r2SCAN+rVV10 gives Ge2PtSe5S [Cm] an electron effective mass of 0.38 electron masses.
DFT (LDA) predicts that monoclinic LaYMo2N6 [Pm] has an electron effective mass of 0.81 electron masses.
DFT (PBEsol) predicts that orthorhombic Al3As2Sb [Imm2] has an electron effective mass of 0.32 electron masses.
DFT (r2SCAN) predicts that tetragonal ordered Sr0.75Ca0.25S [P4/mmm] (remark: doubtful) has an electron effective mass of 0.42 electron masses.
r2SCAN+rVV10+SOC predicts that Tl2SnPbS3 [Cm] (remark: doubtful: the gap is so narrow that the bands may be inverted) has an electron effective mass of 0.21 electron masses.
TASK predicts that tetragonal MgAl2GeN4 [I-42m] (remark: doubtful) has an electron effective mass of 0.42 electron masses.
DFT (r2SCAN) predicts that tetragonal Rb2NbSeBr4Cl [I4mm] (remark: doubtful) has an electron effective mass of 1.48 electron masses.
TPSS predicts that AgYSSe [R3m] has an electron effective mass of 1.03 electron masses.
mBJ predicts that rhombohedral Ba2AuP [R3m] has an electron effective mass of 0.55 electron masses.
DFT (r2SCAN) predicts that hexagonal LiBeAs [P6_3mc] has an electron effective mass of 0.40 electron masses.
TM gives tetragonal ordered BeSe0.4Te0.6 [I-4m2] an electron effective mass of 0.40 electron masses.
DFT (r2SCAN) gives tetragonal RbMgTlF4 [I4mm] an electron effective mass of 0.64 electron masses.